Computed values

LiYPo<sub>2</sub> (R-3m), neutral lithium vacancy defect (Vac<sub>Li</sub>), 28-atom cell, μ<sub>i</sub> = μ<sub>i</sub>(pure element); r²SCAN (remark: doubtful); formation enthalpy: 1.9 eV
rock salt PbS, neutral lead self-interstitial (Pb<sub>i</sub>), Pb-rich limit, 32-atom supercell; WC (remark: doubtful: it includes the strain energy of another functional's geometry); formation enthalpy: 3.2 eV
Bi<sub>2</sub>O<sub>2</sub>BrI, neutral bismuth vacancy defect (Vac<sub>Bi</sub>) (site 1 of 2) in a sheet, 24-atom cell, μ<sub>i</sub> = μ<sub>i</sub>(pure element); SOGGA (remark: doubtful: it includes the strain energy of another functional's geometry); formation enthalpy: 6.0 eV
Zr3Co2Zn (P4/mmm), neutral Zn vacancy, 24-atom cell, from the pure elements; HSE (remark: doubtful: it includes the strain energy of another functional's geometry); formation enthalpy: -7.2 eV
TiIrO<sub>4</sub> (Pmn2<sub>1</sub>), neutral iridium antisite on the titanium site (Ir<sub>Ti</sub>), 48-atom cell, μ<sub>i</sub> = μ<sub>i</sub>(pure element); PET-MAD-S 1.6 (machine-learned potential); formation enthalpy: 7.2 eV
YSc2Ga3N6 (C2/m), neutral N vacancy (site 2 of 2), 36-atom cell, from the pure elements; LDA (remark: doubtful: it includes the strain energy of another functional's geometry); formation enthalpy: 3.6 eV
Rh4Ni (I4/mmm), neutral Ni vacancy, 25-atom cell, Rh-rich; PET-OMat-S (machine-learned potential); formation enthalpy: 1.6 eV
Y<sub>6</sub>CuBi<sub>2</sub> (P31m), neutral bismuth antisite on the yttrium site (Bi<sub>Y</sub>) (11-fold site), 27-atom cell, μ<sub>i</sub> = μ<sub>i</sub>(pure element); PET-OMat-S (machine-learned potential); formation enthalpy: 0.4 eV
Sr<sub>2</sub>Pt<sub>3</sub>Ga<sub>4</sub>Sn (P-4m2), neutral platinum vacancy defect (Vac<sub>Pt</sub>) (5-fold site), 30-atom cell, μ<sub>i</sub> = μ<sub>i</sub>(pure element); r²SCAN; formation enthalpy: 2.4 eV
CdZn<sub>7</sub>SeTe<sub>7</sub> (P1), neutral tellurium antisite on the zinc site (Te<sub>Zn</sub>) (site 6 of 7), 32-atom cell, μ<sub>i</sub> = μ<sub>i</sub>(pure element); r²SCAN; formation enthalpy: 3.0 eV
GeAl<sub>2</sub>O<sub>4</sub> (Ama2), neutral oxygen self-interstitial (O<sub>i</sub>), 42-atom cell, μ<sub>i</sub> = μ<sub>i</sub>(pure element); MACE-MPA-0 (machine-learned potential); formation enthalpy: -1.3 eV
Y<sub>2</sub>Ni<sub>4</sub>Ga<sub>3</sub>Si (P-4m2), neutral nickel antisite on the gallium site (Ni<sub>Ga</sub>) (4-fold site), 30-atom cell, μ<sub>i</sub> = μ<sub>i</sub>(pure element); r²SCAN; formation enthalpy: 0.9 eV